{"formula": "Ag3Pt5", "sg": "Cmmm, orthorhombic", "xc": "GGA-PBEsol", "mean density of states in a window of roughly ±0.4 eV centred on EF [states/eV per atom]": 0.833, "Hill shear modulus [GPa]": 59.21, "Young's modulus (Voigt–Reuss–Hill average) [GPa]": 162.6, "νH": 0.373}
{"formula": "PdYMg2", "sg": "Cmcm, orthorhombic", "case": "Pt(Pd) center, substituted fraction x = 1/6", "xc": "AM05", "mean density of states in a window of roughly ±0.4 eV centred on EF [states/eV per atom]": 0.576}
{"formula": "La2Rh4GaSn3", "sg": "C222", "case": "As substituting for Sn (4-fold site), 1 in 9", "xc": "GGA-PBEsol", "mean density of states in a window of roughly ±0.4 eV centred on EF [states/eV per atom]": 0.672}
{"formula": "Ni5Pt4Fe4", "sg": "P-1, triclinic", "case": "Ga(Ni) center (next to 4 Fe and 8 Ni), substituted fraction x = 1/10", "xc": "GGA-PBEsol", "mean density of states in a window of roughly ±0.4 eV centred on EF [states/eV per atom]": 0.933, "near-EF spin polarization [%]": -44.31, "total spin moment ms of the cell [Bohr magnetons]": 30.54, "maximum spin magnetic moment on a single atom [Bohr magnetons]": 2.900}
{"formula": "AlB2-type ScB2", "sg": "P6/mmm", "case": "P substituting for B, 1 in 16", "xc": "r²SCAN", "mean density of states in a window of roughly ±0.4 eV centred on EF [states/eV per atom]": 0.268}
{"formula": "L10 CuNi", "xc": "LDA", "mean density of states in a window of roughly ±0.4 eV centred on EF [states/eV per atom]": 1.572}
{"formula": "TiMo3Ga2C2", "sg": "P3m1", "xc": "r²SCAN", "mean density of states in a window of roughly ±0.4 eV centred on EF [states/eV per atom]": 0.465}
{"formula": "Zn4Cu3Ti", "sg": "P4/mmm, tetragonal", "case": "Fe(Cu) center (site 3 of 3), substituted fraction x = 1/12", "xc": "r²SCAN", "mean density of states in a window of roughly ±0.4 eV centred on EF [states/eV per atom]": 0.427, "near-EF spin polarization [%]": -8.26, "total spin moment ms of the cell [Bohr magnetons]": 7.76, "maximum spin magnetic moment on a single atom [Bohr magnetons]": 2.984}
{"formula": "In3Pt5", "sg": "Pbam, orthorhombic", "xc": "GGA-PBEsol", "mean density of states in a window of roughly ±0.4 eV centred on EF [states/eV per atom]": 0.324, "Hill shear modulus [GPa]": 48.15, "Young's modulus (Voigt–Reuss–Hill average) [GPa]": 133.2, "frequency of the highest optical mode at Γ in the computed cell [cm⁻¹]": 189.0, "νH": 0.384, "polycrystalline longitudinal elastic wave velocity vl [km/s]": 3.935}
{"formula": "Al5ZnS8", "sg": "I-4m2, tetragonal", "case": "Zn(S) (q = 0) center (next to 3 Al and 1 Zn), 28-atom host supercell", "xc": "r²SCAN", "mean density of states in a window of roughly ±0.4 eV centred on EF [states/eV per atom]": 0.172}
{"formula": "InAuTi4N2", "sg": "P-6m2, hexagonal", "xc": "vdW-DF-cx", "mean density of states in a window of roughly ±0.4 eV centred on EF [states/eV per atom]": 0.551}
{"formula": "CrPd9Ag2", "sg": "P4/mmm", "xc": "GAM", "remark": "not the ground state", "mean density of states in a window of roughly ±0.4 eV centred on EF [states/eV per atom]": 1.108, "near-EF spin polarization [%]": 24.82, "maximum spin magnetic moment on a single atom [Bohr magnetons]": 3.210}
{"formula": "V2TiMoO8", "sg": "Cmm2", "xc": "HSE", "mean density of states in a window of roughly ±0.4 eV centred on EF [states/eV per atom]": 0.037, "near-EF spin polarization [%]": 96.83, "maximum spin magnetic moment on a single atom [Bohr magnetons]": 1.471}
{"formula": "Ni3PdZr3P4", "sg": "Pm, monoclinic", "xc": "GGA-PBEsol", "mean density of states in a window of roughly ±0.4 eV centred on EF [states/eV per atom]": 0.367}
{"formula": "CuAuSr2", "sg": "P21/m, monoclinic", "case": "Hf(Sr) center (next to 3 Au and 4 Cu), substituted fraction x = 1/16", "xc": "HSE", "mean density of states in a window of roughly ±0.4 eV centred on EF [states/eV per atom]": 0.488}
{"formula": "Sn3Ge7", "sg": "I-4m2, tetragonal", "xc": "r²SCAN", "mean density of states in a window of roughly ±0.4 eV centred on EF [states/eV per atom]": 0.081}
{"formula": "Y8As3PS3", "sg": "R-3m, rhombohedral", "case": "H(i) (q = 0) center, 30-atom host supercell", "xc": "LDA", "mean density of states in a window of roughly ±0.4 eV centred on EF [states/eV per atom]": 0.367}
{"formula": "NiTeO2", "sg": "R-3m, rhombohedral", "xc": "r²SCAN", "mean density of states in a window of roughly ±0.4 eV centred on EF [states/eV per atom]": 0.275, "maximum spin magnetic moment on a single atom [Bohr magnetons]": 1.621}
{"formula": "CuCo2Nb", "sg": "Fm-3m, cubic", "case": "Au(Cu) center, substituted fraction x = 1/8", "xc": "HLE17", "mean density of states in a window of roughly ±0.4 eV centred on EF [states/eV per atom]": 0.615}
{"formula": "dinickel germanide (Ni2Ge)", "sg": "P63/mmc, hexagonal", "case": "Al(Ni) center (14-fold site), 4.17% Al-doped", "xc": "MS0", "mean density of states in a window of roughly ±0.4 eV centred on EF [states/eV per atom]": 0.516}
{"formula": "Ge5Si2C", "sg": "Cm, monoclinic", "case": "v(Ge) (q = 0) center (site 2 of 5), 32-atom host supercell", "xc": "SOGGA11", "mean density of states in a window of roughly ±0.4 eV centred on EF [states/eV per atom]": 0.191}
{"formula": "Bi2RuZr6", "sg": "P31m, trigonal", "case": "Ru(Bi) (q = 0) center, 27-atom host supercell", "xc": "r2SCAN+SOC", "mean density of states in a window of roughly ±0.4 eV centred on EF [states/eV per atom]": 0.918}
{"formula": "Ti3Ta5C8", "sg": "R3m, rhombohedral", "case": "Si(C) center (site 8 of 8), 4.17% Si-doped", "xc": "GGA-PBEsol", "mean density of states in a window of roughly ±0.4 eV centred on EF [states/eV per atom]": 0.300}
{"formula": "AlGa3Ir4Ca2", "sg": "P-4m2, tetragonal", "xc": "HSE", "mean density of states in a window of roughly ±0.4 eV centred on EF [states/eV per atom]": 0.304}